Formula, Space group, Case, Theory, Remark, Result
rhombohedral MgV2O4 (magnesium vanadium oxide), R3m, -, PBEsol+DMFT, -, largest persistent d-electron local moment in the paramagnet 1.933 μB; largest unscreened (instantaneous) d-shell local moment 2.140 μB
monoclinic RhPoAt, C2/m, "nanosheet, 3 layers", N12-SX, -, theoretical lowest direct bandgap 1.126 eV
orthorhombic MnMgRbCsF6, Pmmm, -, PBEsol, doubtful, effective mass of electrons 3.79 m₀
monoclinic Fe4B3 (iron boride), C2/c, "(001) slab, 11.1 Å film", PBEsol, -, avg. NN distance rNN 1.930 Å; geometric slab thickness excluding atomic radii 10.10 Å; smallest interatomic separation 1.797 Å
V2Al3, Cmcm, -, r2SCAN, -, electronic DOS in a window of about ±0.4 eV centered on the Fermi energy 0.784 states/eV per atom
orthorhombic LaZn3Si (lanthanum zinc silicide), Fmm2, -, r2SCAN, -, electronic DOS in a window of about ±0.4 eV centered on the Fermi energy 0.265 states/eV per atom; arithmetic mean of the Voigt and Reuss shear moduli 59.12 GPa; VRH Young's modulus 143.9 GPa; Poisson's ratio (Voigt–Reuss–Hill average) 0.217; aggregate compressional wave velocity VP 5.045 km s⁻¹; aggregate shear-wave velocity VS 3.031 km s⁻¹
monoclinic Ti-Mn-Ir compound Ti5MnIr6, P2/m, -, HISS, not the ground state, magnetization M 0.38 μB per atom
tetragonal Tl2MgSiTe4, I-42m, -, HSE06, -, formation energy per atom -0.48 eV/atom
tetragonal Co2CaB2N, I4/mmm, "(100) slab, 3.4 Å film", r²SCAN+rVV10, -, electronic DOS in a window of about ±0.2 eV centered on the Fermi energy 0.467 states/eV per atom; degree of spin polarisation around EF -6.69 %; maximum spin magnetic moment on a single atom 1.326 μB
monoclinic Ta-Mo compound TaMo3, C2/m, "(100) slab, 6.3 Å film", r2SCAN, -, γ_surf 3.58 J m-2
hexagonal Hf-Fe-Sn compound Hf2Fe3Sn, P6_3/mmc, "(10-10) slab, 8.8 Å film", r²SCAN+SOC, -, electron work function 3.97 eV
trigonal HfV3In2C2 (hafnium vanadium indium carbide), P3m1, "(11-20) slab, 4.6 Å film", PET-MAD-S 1.6 (machine-learned potential), -, γ_surf 2.19 J m-2
rhombohedral Ir-Cu compound Ir3Cu2, R-3m, "(10-11) slab, 6.9 Å film", PBEsol, -, electronic DOS in a window of about ±0.2 eV centered on the Fermi energy 1.118 states/eV per atom
hexagonal Hf2ZnC (hafnium zinc carbide), P6_3/mmc, "(10-10) slab, 14.0 Å film", r²SCAN+SOC, -, electronic DOS in a window of about ±0.2 eV centered on the Fermi energy 0.567 states/eV per atom
orthorhombic Co-Pt-Ni compound Co2Pt6Ni, Fmmm, -, r²SCAN+rVV10, -, theoretical band gap Eg 0.00 eV
InGa3Se4 (indium gallium selenide), -, "neutral Se monovacancy (V_Se) (site 2 of 4) in a sheet, 32-atom cell", r2SCAN, doubtful, IP 5.75 eV